{"compound": "bare ruthenium (0001) substrate", "system": "gain peak (mostly the N-H stretch of NH bonded to three Ru) in the infrared difference spectrum (after less before, reacting groups only, field normal to the surface, 20 cm-1 line width) of the step NH2* → NH* + H* (earlier: NH2 is adsorbed alone), simulation cell of 1.0 nm²", "method": "r2SCAN+rVV10", "remark": "such values missed their lab check in r2SCAN+rVV10; the product may have lower forms", "harmonic wavenumber [cm-1]": 3441}
{"compound": "monoclinic gallium oxide", "system": "complex formed by substitutional Si on the Ga site and substitutional Ti on the Ga site (Si_Ga–Ti_Ga), charge +1, spin 1/2, on the Ga site with 4 O at a mean 1.84 Å and the Ga site with 6 O at a mean 2.00 Å, about Cs symmetry, nucleus: Ga with 6 O at 1.93 to 2.08 Å, 3.07 Å from the atom with the most spin, mean of 2 alike", "method": "DD-PBE0 on HSE06 geometries", "remark": "the isotropic part lacks core polarization", "isotropic ⁶⁹Ga hyperfine coupling a [MHz]": 118, "axial ⁶⁹Ga hyperfine coupling b (A∥ = a + 2b) [MHz]": 1.39}
{"compound": "otherwise H-terminated Si(001)-(2×1) with rebonded SB steps", "system": "reaction SiH3Cl(g) → SiH2Cl* + H* (dissociative adsorption) at the two atoms of the upper terrace's last dimer (bare Si and bare Si), surface supercell of 4.73 nm²", "method": "HSE06-D3(BJ)//r2SCAN+rVV10 with a CCSD(T) cluster correction", "remark": "not checked against measurements", "adsorption energy before reaction (negative if bound) [eV]": -0.36, "reaction energy (from the separated reactants to the product) [eV]": -2.21}
{"compound": "a Si dangling bond (backed by three Si) with B in place of the Si near the interface of nitrided SiO2 on Si(001)", "system": "1.4 Å into the Si from interface 1", "method": "HSE", "remark": "one site in one model; this method missed its lab check", "transition level above valence band of Si (0/-1) [eV]": 0.96}
{"compound": "reaction Rh(EtCp)(cod)* → Rh(cyclo[CH2CH2CHCHCH2CHCHCH])(EtCp)* + H* on Rh(211) precovered with 7.9 NH per nm²", "system": "1.78 nm² cell, cod: 1,5-cyclooctadiene", "method": "harmonic transition-state theory on optB88-vdW//rev-vdW-DF2", "remark": "the same calculation in rev-vdW-DF2 missed its lab check on clean surfaces' barriers; may be too fast, as any rise to the separated fragments isn't counted", "log10 of the forward rate constant in s⁻¹ (200 °C)": 2.6, "log10 of the forward rate constant in s⁻¹ (300 °C)": 4.3, "log10 of the forward rate constant in s⁻¹ (400 °C)": 5.6}
{"compound": "[Sc(C6H4O2)(H2O)4]⁺ in aqueous solution", "system": "octahedral, singlet, ligand bound by 2 phenolic O; ligand, in any protonation state: catecholate", "method": "B3LYP-D4/C-PCM with no outer waters", "highest harmonic wavenumber [cm-1]": 3832}
{"compound": "bare molybdenum (110) substrate", "system": "band of the C-C stretch of CH bonded to two C and Co (mixed with the bend of CH bonded to two C and Co; the higher in wavenumber of 2 such; 2 modes per cell) at the reacting site after the step CoCp(CO)2 → Co(C5H5)(CO)* + CO*, simulation cell of 1.1 nm²", "method": "rev-vdW-DF2", "remark": "such values missed their lab check in r2SCAN+rVV10; the product may have lower forms", "harmonic wavenumber (intensity-weighted mean) [cm-1]": 1328}
{"compound": "amorphous In-Ga-Zn oxide (In:Ga:Zn = 4:1:1)", "system": "O atom (bonded to 3 In and 1 Zn at 1.97 to 2.29 Å), defect-free, quenched sample 6", "method": "LAK on r2SCAN geometries", "remark": "such values missed their lab check; a learned potential made the glass", "quadrupole coupling C_Q of ¹⁷O [MHz]": -2.42}
{"compound": "Ni2Al3", "space_group": "No. 164", "system": "substitutional Cu on the Al site (Cu_Al), lowest-energy inequivalent site", "method": "r²SCAN", "Bader charge of Cu [e]": -0.37, "magnetic moment of Cu [μB]": 0, "relaxation volume [Å³]": -2.0, "shortest Cu-Ni distance [Å]": 2.46, "shortest Cu-Al distance [Å]": 2.60}
{"compound": "SiH2I2* on Co/Si-terminated CoSi(100) precovered with 5.1 I*/nm²", "system": "A = 1.17 nm²", "method": "RPBE//rev-vdW-DF2", "remark": "the same calculation in rev-vdW-DF2 missed its lab check on clean surfaces; it may split as it lands; the search may have missed a lower arrangement of the layer", "adsorption energy (negative if bound) [eV]": 0.24}
{"compound": "bare monoclinic HfO2(001)", "system": "surface Hf atom (bonded to 6 O and H; 1.0 Å below the adsorbate-free surface's top heavy atom) beside reacted SiHMe3 (split into C3H9Si (on Hf and O) and H (on Hf)), coverage 0.95 per nm²", "method": "r2SCAN+rVV10", "remark": "the surface is metastable, as it has a lower form; other products may be lower", "shortest bond length Hf-O [Å]": 2.01, "longest bond length Hf-O [Å]": 2.65, "bond length Hf-H [Å]": 2.11}
{"compound": "N2H4(ad) on an Ir(111) slab preloaded with 1.9 acac ligands per nm²", "system": "1.61 nm² cell, acac: acetylacetonate", "method": "r2SCAN+rVV10//rev-vdW-DF2", "remark": "the same calculation in rev-vdW-DF2 missed its lab check on clean surfaces; the clean surface's cell may differ in width", "change in adsorption energy from the clean surface (positive if weaker) [eV]": 0.18}